Simulation summary

[r2SCAN meta-GGA] Sc₄Sb₄SeS₃ in I4mm, No. 107 (remark: doubtful: the cell and its end members may not have kept one structure): energy of mixing from ScSbS and ScSbSe in the P4/nmm structure = 5.266 meV/atom
[DFT (PBEsol)] Sc₂Sb₂SeS in P4mm, No. 99: energy of mixing from ScSbS and ScSbSe in the P4/nmm structure = 9.301 meV/atom